DFT results

Task: estimate the r2SCAN+U result for Rb$_{3}$V$_{3}$O$_{8}$ (space group P-3m1).
Answer: bulk modulus 61 GPa

Q: What does r2SCAN meta-GGA give for BaMg$_{2}$Zn$_{9}$ (space group R-3m)?
A: The real part of the relative permittivity at 633 nm is -15 and the absorptive part ε$_{2}$ of the complex permittivity for 633 nm light is 38.

Task: estimate the r2SCAN meta-GGA result for Mn$_{6}$CoIr (space group Cmmm).
Answer: DOS(E$_{F}$) (with SOC) 0.56 per eV per atom and cohesive energy per atom with spin-orbit coupling (SOC) 4.02 eV atom⁻¹

Q: What does r2SCAN meta-GGA give for Tm$_{4}$N$_{2}$S$_{3}$ (space group C2/m)?
A: The conduction-band density-of-states effective mass is 2.1 mₑ, the effective density of states in the conduction band at 300 K is 7.6e+19 cm⁻³, the energy difference between the first and second conduction bands is 1.12 eV, the effective mass of holes is 0.71 mₑ, the hole DOS effective mass is 1.0 mₑ and the effective density of states in the valence band at 300 K is 2.7e+19 cm⁻³.

Q: What does r2SCAN meta-GGA give for ScHf$_{3}$Al$_{8}$ (space group P3m1)?
A: The unscreened Drude ħω_p is 2.73 eV, the minimum principal-axis bare plasma energy ħω_p,min is 2.66 eV, the energy of the lowest-lying plasmon is 16.44 eV, the solar absorptance of an opaque sample is 41 %, the T$_{lum}$ (film thickness 10 nm) is 16 % and the bandwidth of hyperbolic dispersion is 0.00 eV.

Q: What does r2SCAN meta-GGA give for CuNpSe$_{2}$ (space group P2$_{1}$/c)?
A: The Np-projected spin moment magnitude from a calculation with spin-orbit coupling is 3.61 μB and the total spin magnetic moment with spin-orbit coupling is 3.88 μB per formula unit.

Task: estimate the r2SCAN meta-GGA result for Ba5Zr2N6 (space group P-1).
Answer: shortest Zr–N bond length 2.02 Å and shortest Ba–N bond length 2.59 Å

Task: estimate the r2SCAN + spin-orbit coupling result for monoclinic Ag$_{3}$VO$_{4}$.
Answer: spin-orbit-induced spin splitting in the valence band 0.00 meV, coefficient α of the SOC-induced valence-band spin splitting 0.00 eV Å, conduction-band spin splitting Δ$_{c}$ 0.00 meV and k-linear conduction-band spin-splitting coefficient 0.00 eV Å

Task: estimate the r2SCAN+U result for rhombohedral LaFeO$_{3}$.
Answer: La 5d orbital occupancy per atom 1.2, barycentre of the filled part of the La 5d band referenced to the valence band edge E$_{v}$ -2.98 eV, La 4f orbital occupancy per atom 0.2, barycentre of the filled part of the La 4f band referenced to the valence band edge E$_{v}$ -2.15 eV, Fe 3d orbital occupancy per atom 5.7 and barycentre of the filled part of the Fe 3d band referenced to the valence band edge E$_{v}$ -5.46 eV

Q: What does r2SCAN meta-GGA give for K$_{3}$Na$_{2}$AgF$_{9}$ (space group C2/m)?
A: The calculated VBM–CBM gap is 0.00 eV.

Q: What does r2SCAN+rVV10 give for Cs2RbTl3Cl6 (space group C2/m)?
A: The volume per atom is 35.5 Å³/atom.

Task: estimate the r2SCAN meta-GGA result for La$_{2}$Pt$_{4}$AuSi$_{3}$ (space group P-4m2).
Answer: La 5d projected DOS at the Fermi level (states/eV per La atom) 0.52, La 4f projected DOS at the Fermi level (states/eV per La atom) 0.063, Pt 5d projected DOS at the Fermi level (states/eV per Pt atom) 0.28, Au 5d projected DOS at the Fermi level (states/eV per Au atom) 0.12 and Si 3p projected DOS at the Fermi level (states/eV per Si atom) 0.40

Q: What does r2SCAN meta-GGA give for Ba$_{4}$RhO$_{6}$ (space group I4/mmm)?
A: The small-sphere absorption in water over the 400–700 nm range is 7.5 μm²/μm³ and the small-sphere absorption in water over the 700–1350 nm range is 4.3 μm²/μm³.

Q: What does r2SCAN+rVV10 give for Sr$_{3}$In$_{2}$As$_{4}$ (space group C2/c)?
A: The Bader volume averaged over Sr sites is 20.7 Å³, the Bader volume averaged over In sites is 22.3 Å³ and the Bader volume averaged over As sites is 38.4 Å³.

Q: What does r2SCAN + spin-orbit coupling give for SrNiF$_{6}$ (space group R-3m)?
A: The spin-orbit-induced spin splitting in the valence band is 0.00 meV, the coefficient α of the SOC-induced valence-band spin splitting is 0.00 eV Å, the conduction-band spin splitting Δ$_{c}$ is 0.00 meV and the k-linear conduction-band spin-splitting coefficient is 0.00 eV Å.

Q: What does r2SCAN meta-GGA give for Ho$_{3}$WB$_{7}$ (space group Cmcm)?
A: The shear modulus μ is 163 GPa, the tensile modulus is 378 GPa, the Poisson's ratio σ is 0.16, the crystallographic density D$_{x}$ is 9.70 g/cc, the hydrostatic bulk modulus is 184 GPa and the universal anisotropy index A^U is 0.14.